Calculations on Al3InBN5 (No. 160) with DFT (PBEsol) yield a hole mass (harmonic mean over directions) of 0.693 m_e.